[r²SCAN] Al3PSb2 (I-4m2), +1% isotropic strain within the (110) plane (remark: without LO-TO splitting): highest phonon wavenumber at q = 0 (without LO–TO splitting) = 386 cm^-1
[LDA] LiSe8 (C2/m): cell volume per atom = 23 A^3/atom
[GGA-PBEsol] CaMgSe2 (R3m) (remark: without LO-TO splitting): highest phonon wavenumber at q = 0 (without LO–TO splitting) = 306 cm^-1
[GGA-PBEsol] Pd2Cl5F3 (Cm), under biaxial strain of -3.6% in the (001) plane, other dimensions fixed (remark: without LO-TO splitting): highest phonon wavenumber at q = 0 (without LO–TO splitting) = 613 cm^-1
[r²SCAN] KRbAl2Se4 (Pm), constrained to the KRbAl2S4 lattice (remark: without LO-TO splitting): highest phonon wavenumber at q = 0 (without LO–TO splitting) = 482 cm^-1
[LDA] K2NbSbO6 (Fm-3m): calculated band gap = 2.4 eV
[TM] MgWRh2 (P4/mmm): cell volume per atom = 15 A^3/atom
[B3LYP+SOC] Ba2PdO4 (Cmmm): cell volume per atom = 20 A^3/atom
[SevenNet-0 (machine-learned potential)] CdGa2O4 (P-42m), under biaxial strain of +2.4% in the (001) plane, other dimensions fixed: strain energy per atom = 9.363 meV/atom, average in-plane stress (σxx + σyy)/2 (tensile > 0) = 4.128 GPa
[GGA-PBEsol] Ca2PtSn (P4/mmm): min. optical phonon freq. at Γ (imag. as negative) = 66.73 cm^-1
[r²SCAN] LiNa3I4 (I-42m): static dielectric constant ε0 = 4
[HSE06] NiRhAl2 (P4/mmm): elastic stiffness c44 = 118.2 GPa